- Al3Ga7 (P-1), neutral gallium vacancy defect (site 2 of 4), 30-atom cell: r2SCAN+D4+SOC DOS within ~0.4 eV of E_F 0.373 states/eV per atom